| crystal | symmetry | case | method | remark | result |
|---|---|---|---|---|---|
| tetragonal TiCoAl(100) slab | I4mm, No. 107 | 7.0 Å film | DFT-LDA | - | WF 3.88 eV |
| orthorhombic Pt2AgCuAl4 | Pmm2, No. 25 | Cd at the Al position (site 4 of 4), 1 in 16 | r2SCAN meta-GGA | - | energy of substitution 0.77 eV |
| monoclinic Mn2Pd3AgAu5 | Cm, No. 8 | - | HSE06 hybrid DFT | - | electronic density of states near the Fermi level (within about 0.4 eV) 0.269 states/eV per atom; degree of spin polarisation around EF -14.41 %; largest local magnetic moment (spin contribution) 4.500 Bohr magnetons |
| Mg2CdZn3Te6 | P1 | Au substituting for Mg (site 2 of 2), 1 in 4 | HSE06 hybrid DFT | - | calculated max. energy gap near EF 1.671 eV; calculated E_LUMO − E_HOMO 0.000 eV |
| fluorite-type PtSn2 | - | Y at the Pt position, 1 in 8 | r2SCAN meta-GGA | - | electronic density of states near the Fermi level (within about 0.4 eV) 0.371 states/eV per atom |
| hexagonal Mn3Cu4Ge2(10-10) slab | P-62m, No. 189 | 12.0 Å film | HISS | - | WF 4.20 eV |
| Ti2MnPd3Cd2 | Fmmm | - | GGA-PBEsol | doubtful | mean interatomic distance between palladium and its 12 nearest neighbouring atoms 2.864 Å |
| monoclinic Li2CuO2 | C2/m, No. 12 | S at the O position, 1 in 12 | SevenNet-l3i5 (machine-learned potential) | - | energy of substitution 2.36 eV |
| SrCaMgAsSb | Cmc21 | (110) surface, 8.7 Å film | PBEsol+D3 | doubtful: it includes the strain energy of another functional's geometry | surface energy 1.04 J/m² |
| rhombohedral LuLaO2 | R-3m, No. 166 | neutral missing La atom, 28-atom cell | v2-sregTM | - | electronic density of states near the Fermi level (within about 0.4 eV) 0.284 states/eV per atom |
| rhombohedral AgCu6 | R-3, No. 148 | In at the Ag position, 1 in 4 | WC | - | electronic density of states near the Fermi level (within about 0.4 eV) 0.283 states/eV per atom |
| rhombohedral TaWS4 | R3m, No. 160 | Bi at the S position (site 4 of 4), 1 in 16 | PET-MAD-S 1.6 (machine-learned potential) | doubtful: it includes the strain energy of another functional's geometry | energy of substitution 2.61 eV |